According to DD-RSH-CAM, La on C's site in 4H-SiC (P63mc) (on the 2b site with 4 Si neighbours at a mean 1.88 Å) has a minimum La–Si interatomic distance in charge state +1 of 2.60 Å, a distance of the La atom from the lattice site, charge +1 of 0.69 Å, a minimum La–Si interatomic distance in charge state 0 of 2.62 Å, a distance of the La atom from the lattice site, charge 0 of 0.69 Å, a minimum La–Si interatomic distance in charge state -1 of 2.63 Å and a distance of the La atom from the lattice site, charge -1 of 0.68 Å.

According to DD-RSH-CAM, a lanthanum atom occupying a germanium lattice site (La(Ge)) in zinc-blende GeSi has a minimum La–Si interatomic distance in charge state +1 of 2.79 Å, a distance of the La atom from the lattice site, charge +1 of 1.25 Å, a minimum La–Si interatomic distance in charge state 0 of 2.80 Å, a distance of the La atom from the lattice site, charge 0 of 1.23 Å, a minimum La–Si interatomic distance in charge state -1 of 2.79 Å and a distance of the La atom from the lattice site, charge -1 of 1.20 Å.